First-principles data

## one Sn atom on free-standing monolayer 1H-MoSe2 with O in place of one Se of the upper face, where it lands from above
r2SCAN+rVV10 results
remark: this method missed its lab check
height above the mid-plane of the sheet: 3.30 angstrom

## one Cl atom on free-standing monolayer 1H-WSe2 with one Se vacancy in the upper face, at the transition state for passing through
r2SCAN+rVV10 results
remark: bonds of the sheet break open
height above the sheet's mid-plane: -1.62 angstrom
net atomic charge of Cl from Bader analysis: -0.57 e
magnetic moment in the PAW sphere of Cl: 0.08 μ_B
shortest guest–sheet Cl–W distance: 2.32 angstrom
maximum displacement d_max of any atom in the sheet: 1.59 angstrom
strain energy of the sheet: 6.11 eV

## free-standing 1H-MoS2 monolayer with one top-face S monovacancy and a single Cl atom on the sheet, incident from below, resting where it lands
r2SCAN+rVV10 results
height above the sheet's mid-plane: -3.47 angstrom
net atomic charge of Cl from Bader analysis: -0.25 e
magnetic moment in the PAW sphere of Cl: 0.01 μ_B
shortest guest–sheet Cl–S distance: 2.10 angstrom
maximum displacement d_max of any atom in the sheet: 0.25 angstrom
total spin magnetic moment: 1 μ_B

## one Se atom on free-standing 1H-MoS2 monolayer doped with one O on an upper-face S site, at the top of the permeation barrier
r2SCAN+rVV10 results
remark: bonds of the sheet break open; new bonds form within the sheet
height above the sheet's mid-plane: 0.23 angstrom
net atomic charge of Se from Bader analysis: 0.03 e
magnetic moment in the PAW sphere of Se: 0.00 μ_B
shortest guest–sheet Se–S distance: 2.27 angstrom
shortest guest–sheet Se–Mo distance: 2.39 angstrom
maximum displacement d_max of any atom in the sheet: 1.59 angstrom

## Re/1H-WS2 free-standing monolayer with two adjacent top-face S monovacancies (one Re atom), at the transition state for crossing the sheet
r2SCAN+rVV10 results
height above the mid-plane of the sheet: 0.55 angstrom
net atomic charge of Re from Bader analysis: 0.00 e
Hirshfeld magnetic moment of Re: 0.80 μ_B
total magnetic moment: 1 μ_B
shortest Re-W distance: 2.32 angstrom
shortest Re-S distance: 2.33 angstrom

## Sr single atom + V_S(top) in free-standing 1T-TiS2 monolayer, relaxed adsorption configuration, approached from below
r2SCAN+rVV10 results
remark: this method missed its lab check
height above the mid-plane of the sheet: -3.19 angstrom

## Sc/1H-WSe2 free-standing monolayer with two adjacent top-face Se monovacancies (one Sc atom), relaxed adsorption configuration, approached from below
r2SCAN+rVV10 results
remark: this method missed its lab check
height above the mid-plane of the sheet: -3.24 angstrom